the gas-phase dissociative electron attachment e⁻ + IrO(OH)2 → Ir(OH)2⁻ + O by CCSD(T)//ωB97X-D3(BJ) (remark: not checked against measurements) → thermochemical threshold energy at 0 K 2.80 eV
the gas-phase dissociative ionization e⁻ + RuCp(CO) → Ru(CO)⁺ + Cp + 2 e⁻ by B2GP-PLYP-D3(BJ)//ωB97X-D3(BJ) (remark: not checked against measurements) → thermochemical threshold energy at 0 K 11.43 eV
the gas-phase dissociative ionization e⁻ + In(NHMe)3 → In(NHMe)2 + NHMe⁺ (rearranged) + 2 e⁻ by PBE0-D3(BJ)//ωB97X-D3(BJ) (remark: not checked against measurements) → thermochemical threshold energy at 0 K 8.58 eV
electron-induced dipolar dissociation of gaseous YI2(OH) into YI2⁺ and OH⁻ by B2GP-PLYP-D3(BJ)//ωB97X-D3(BJ) (remark: not checked against measurements) → thermochemical threshold energy at 0 K 10.20 eV
ionizing collision of an electron with a free WO2I2 molecule producing WOI2 + O⁺ + 2e by B2GP-PLYP-D3(BJ)//ωB97X-D3(BJ) (remark: not checked against measurements) → thermochemical threshold energy at 0 K 20.94 eV
gas-phase ion-pair formation e⁻ + PH(iPr) → P(iPr)⁺ (rearranged) + H⁻ + e⁻ by ωB97M-V//ωB97X-D3(BJ) (remark: not checked against measurements) → thermochemical threshold energy at 0 K 10.31 eV
gas-phase ion-pair formation e⁻ + AlMe2(CH2SiMe3) → AlMe2⁺ + CH2SiMe3⁻ + e⁻ by PBE0-D3(BJ)//ωB97X-D3(BJ) (remark: not checked against measurements) → thermochemical threshold energy at 0 K 8.94 eV
gas-phase dissociative electron attachment e⁻ + SiCl2(OMe2) → SiCl2⁻ + Me2O by B2GP-PLYP-D3(BJ)//ωB97X-D3(BJ) (remark: not checked against measurements) → thermochemical threshold energy at 0 K -0.48 eV
gas-phase dissociative ionization e⁻ + Rh(MeCp) → Rh + MeCp⁺ + 2 e⁻ by PBE0-D3(BJ)//ωB97X-D3(BJ) (remark: not checked against measurements; a ground state's spin is unsure; an atom's spin-orbit lowering may be too small) → thermochemical threshold energy at 0 K 10.88 eV
dissociative attachment of a free electron to SnOBr2 (gas phase, products SnBr2⁻ and O) by ωB97M-V//ωB97X-D3(BJ) (remark: not checked against measurements) → thermochemical threshold energy at 0 K 0.55 eV
gas-phase dissociative ionization e⁻ + AlMe3(py) → AlMe3 + pyridine⁺ + 2 e⁻, py: pyridine by PBE0-D3(BJ)//ωB97X-D3(BJ) (remark: not checked against measurements) → thermochemical threshold energy at 0 K 10.04 eV
the gas-phase dissociative electron attachment e⁻ + CoCl2(SMe2) → CoCl(SMe2)⁻ (as loosely held pieces) + Cl by ωB97M-V//ωB97X-D3(BJ) (remark: not checked against measurements; a ground state's spin is unsure) → thermochemical threshold energy at 0 K 2.96 eV
gas-phase electron-impact dissociative ionization Si(CF3) + e⁻ → CF3⁺ + Si + 2e⁻ by CCSD(T)//ωB97X-D3(BJ) (remark: not checked against measurements) → thermochemical threshold energy at 0 K 11.86 eV
dissociative attachment of a free electron to ZrH3Cl (gas phase, products ZrH2Cl⁻ and H) by ωB97M-V//ωB97X-D3(BJ) (remark: not checked against measurements; a ground state's spin is unsure) → thermochemical threshold energy at 0 K 1.98 eV
electron-attachment-induced dissociation of gaseous AlCl(OH2) into Cl and isomerized Al(OH2)⁻ by ωB97M-V//ωB97X-D3(BJ) (remark: not checked against measurements) → thermochemical threshold energy at 0 K 2.50 eV
ionizing collision of an electron with a free MoH2Cl2 molecule producing MoHCl2 + H⁺ + 2e by CCSD(T)//ωB97X-D3(BJ) (remark: not checked against measurements) → thermochemical threshold energy at 0 K 16.09 eV